Computed values

1. cubic diamond (C), Sc on a lattice site, charge 0, spin 1/2, about Cs symmetry, nucleus: C with 4 C at 1.52 to 1.55 Å, 2.25 Å from the atom with the most spin, mean of 2 alike: DD-PBE0 on HSE06 geometries isotropic ¹³C hyperfine coupling a 20.9 MHz, axial ¹³C hyperfine coupling b (A∥ = a + 2b) 2.82 MHz, net spin on the atom (in its Voronoi cell) 0.022 electrons
2. 4H-SiC, pair made of N replacing C and Mg replacing Si, 4H polytype, charge +1, spin 1, on the hexagonal site of C and the quasi-cubic site of Si, about Cs symmetry, nucleus: C with 4 Si at 1.88 to 1.90 Å, 2.9 Å from the atom with the most spin, mean of 2 alike: HSE06 hybrid DFT isotropic ¹³C hyperfine coupling a 4.98 MHz, axial ¹³C hyperfine coupling b (A∥ = a + 2b) 3.07 MHz, net spin on the atom (in its Voronoi cell) 0.056 electrons, net s spin on the atom (in its PAW sphere) 0.003 electrons, net p spin on the atom (in its PAW sphere) 0.034 electrons